| Crystal | Space group | Theory | Bulk modulus K [GPa] |
|---|---|---|---|
| N1 Si1 V3 | Cmcm | r²SCAN | 237 |
| Al1 Hf2 Mo1 | P4/mmm | r²SCAN | 136 |
| B2 O6 Sr1 Te1 | R-3 | r²SCAN | 106 |
| B4 Ca2 Co3 Ir2 | Fmmm | r²SCAN | 172 |
| Ba1 Ga1 Mg2 Ru1 | P4/mmm | r²SCAN | 55 |
| C15 LaPt2 | Fd-3m | r²SCAN | 156 |
| S2 Sb1 Te3 Y6 | C2/m | r2SCAN+rVV10 | 74 |
| Ge4Se3S | P-1 | r2SCAN+rVV10 | 29 |
| Ge1 La4 S2 Se1 | P2/m | r2SCAN+rVV10 | 75 |
| As4 Be1 Mg1 Sn2 | I-4 | r2SCAN+rVV10 | 62 |
| As2 Ba4 P1 | I-42d | r2SCAN+rVV10 | 36 |
| SrCrF6 | R-3 | r2SCAN+U | 13 |